DFT results

With DFT-PBEsol, we obtain for Cs2HfSe3 (space group Cmcm) a lowest optical phonon at the zone centre (negative if imaginary) of 27.48 cm⁻¹, a mean electronic relative permittivity of 5.127 and a long-wavelength refractive index (mean over directions) of 2.264.
With r2SCAN+rVV10, we obtain for tin sesquioxide (Sn2O3) (space group R-3) (biaxial ε∥ = +1.2%, (0001) plane) a lowest optical phonon at the zone centre (negative if imaginary) of 115.6 cm⁻¹.
Calculations on CaHgSe2 (space group R-3m) with DFT-PBEsol (remark: doubtful: the cell is unstable against strain in DFT) yield a bulk modulus of 64 GPa.
Calculations on K2Pt3Se4 (space group Fmmm) with DFT (r2SCAN) yield a formation energy of -0.77 eV per atom.
Calculations on HgLiNaSe4Si (space group I-4) with hybrid DFT (HSE06) yield a volume of 26.2 Å³ per atom.
Calculations on TaNb2Au6 (space group R-3m) with hybrid DFT (HSE06) yield a longitudinal speed of sound in a polycrystal of 4.223 km/s, a transverse speed of sound in a polycrystal of 2.102 km/s and an elastic Debye temperature of 272.7 K.
With DFT (r2SCAN), we obtain for BrIK4O (space group I4mm) a lowest optical phonon at the zone centre (negative if imaginary) of 46.77 cm⁻¹, a mean electronic relative permittivity of 2.665 and a long-wavelength refractive index (mean over directions) of 1.633.
Calculations on BaO8P2Ti (space group P-3m1) with DFT-PBEsol yield a bulk modulus of 78 GPa.